LaNiBi in F-43m by HSEsol => computed smallest direct gap 1.395 eV, hole mass (harmonic mean over directions) 0.166 m_e
Cd3HgO4 in Pmn21, (010) surface, 12.7 Å film by HSE06 => computed smallest direct gap 1.038 eV
(10-10) tristrontium diphosphide surface in P-3m1, No. 164, t_film = 8.8 Å by HSE06 => computed smallest direct gap 0.306 eV
(11-20) Li2 N2 Ti1 surface in P-3m1, No. 164, t_film = 6.1 Å by GAM => computed smallest direct gap 1.708 eV
CaCl2 in P42/mnm, (101) surface, 6.9 Å film by HSEsol => computed smallest direct gap 6.282 eV; vs measured: bulk CaCl2 (Pnnm): band gap = 10.5 eV (single crystal, XPS and quantum yield)
Br6 Ge1 Tl1 Y1, (11-20)-oriented slab, thickness ≈ 14 Å, indices referred to the ordered cell by PBEsol => computed smallest direct gap 3.197 eV
(11-20) H1 La1 O1 surface in R-3m, No. 166, t_film = 6.0 Å by TASK (remark: doubtful) => computed smallest direct gap 3.897 eV
As1 Ga2 In2 P3 in P3m1, No. 156 by HSE06 => computed smallest direct gap 0.961 eV
LiTlZnSe2 in C2/m by HSE12+SOC => computed smallest direct gap 2.372 eV
(100) B1 Ga2 N2 P1 surface in Imm2, No. 44, t_film = 4.8 Å by HSE06 => computed smallest direct gap 1.706 eV
Al3 As5 B2 in Imm2, No. 44 by r2SCAN+D3(BJ)+SOC => computed smallest direct gap 1.091 eV
(10-11) strontium monoxide surface in P6_3/mmc, No. 194, t_film = 6.0 Å by HSE06 => computed smallest direct gap 2.959 eV; vs measured: bulk SrO (phase not stated): smallest direct gap = 5.79 eV (2 K, at X)